When the (11-20) surface of Zr4C2TeSe [P-6m2] (5.2 Å thick) is calculated with DFT (PBEsol), the E_vac − E_F is 3.80 eV. When the (010) surface of Mg3SeTe2 [Cc] (20.0 Å thick) is calculated with HSE06 hybrid DFT, the avg. NN distance r_NN is 2.632 angstrom, the distance between the top and bottom atomic planes of the slab is 18.22 angstrom and the shortest interatomic distance is 2.499 angstrom. We ran r2SCAN+SOC on Sn2Cu4Sc3 [P31m] and found that its density of electronic states g(E) within roughly 0.4 eV on either side of the Fermi level is 0.546 states/eV per atom. When Ti2MnS6 [C2/m] is calculated with HSE06 hybrid DFT, the largest single-site spin moment (m_max) is 3.355 Bohr magnetons.